## GaN(10-10), with one F on each top Ga and one H on each top N, surface Ga atom (bonded to F and 3 N; 1.6 Å below the surface's top heavy atom; one of 6 alike)
PBEsol ΔSCF on r2SCAN+rVV10 geometries results
remark: its lab check passed, but had no case like this
Ga 2p3/2 chemical shift referenced to the substrate's own Ga 2p3/2 line: 0.23 eV